Simulation summary

crystal & space group & system & functional & remark & result \\
\hline
Cd4S3Te & Pm, monoclinic & Tl replacing Cd (site 2 of 4), 1 in 16 & SOGGA11 & doubtful: it includes the strain energy of another functional's geometry & substitutional energy 1.1 eV \\
ZrTiPt2Si2 & R3m & - & HSE06 & - & calculated Eg (direct) 2.123 eV; hole eff. mass (directional harmonic avg.) 0.552 m_e \\
HgZn5S5Se & P3m1 & Te substituting for S (site 5 of 5), 1 in 20 & HSE06 & doubtful: it includes the strain energy of another functional's geometry & substitutional energy 1.0 eV \\
TiRh & Cmcm, orthorhombic & - & LDA (VWN) & - & electronic density of states near the Fermi level (within about 0.2 eV) 0.637 states/eV per atom \\
YNi2SiP & I4mm, tetragonal & neutral Si-on-Ni antisite defect, 25-atom cell, from the pure elements & MACE-MPA-0 (machine-learned potential) & - & formation energy 2.0 eV \\
Ga6AlSb7 & Cm, monoclinic & neutral Ga-site vacancy (site 6 of 6), 42-atom cell & PBEsol & - & mean outward relaxation of the nearest neighbours around the defect -0.357 Å; largest displacement of a host atom 0.399 Å \\
Zn7S3Te3Se & Cm & - & PBEsol & - & volume per atom 23 Å^3/atom \\
LaAg3Zn2 & P6_3/mmc, hexagonal & - & r²SCAN & - & unit-cell edge length a 4.571 Å; cell length c 13.44 Å \\